1. BeCd3Te3S [Cm], on the lattice of BeZn3Te3S: B3LYP calculated bandgap energy 2.55 eV